Computed values

hydrogen interstitial (H_i) in amorphous SnO2 (in charge state -1, bonded as H–O(Sn)2 with O–Sn distances 2.05, 2.11 Å, next O 1.89 Å from H) was studied in r2SCAN meta-GGA (remark: a learned potential made the glass; this method's wavenumbers just missed their lab check), where its harmonic O–H stretch wavenumber equals 3332 cm-1, its O–H bond length equals 0.986 angstrom and its H Bader charge equals 0.63 e.